Simulation summary

According to r²SCAN, Pb₇S₅Se₂ [C2/m] has a formation energy of -0.7 eV per atom.

According to vdW-DF-cx, Cd₄STe₃ [P3m1] has a formation energy of -0.3 eV per atom.

At the r²SCAN level, KCoC₄O₄ [I-4] shows a formation energy of -0.9 eV per atom.

According to r²SCAN, In₄STe₅ [C2/m] has a formation energy of -0.4 eV per atom.

According to rSCAN, the titanium molybdenum tantalum carbide TiMoTaC₃ [P3m1] (remark: doubtful: it includes the strain energy of another functional's geometry) has a formation energy of -0.6 eV per atom.

According to PBEsol, Ga3AlSb4 [Cm] has a formation energy of -0.1 eV per atom.

According to r²SCAN, intermetallic FeAu₁₂In₃ [P4/mmm] has a formation energy of -0.1 eV per atom.

According to SOGGA, Sc₅Sb₄Se [I4/m] has a formation energy of -1.1 eV per atom.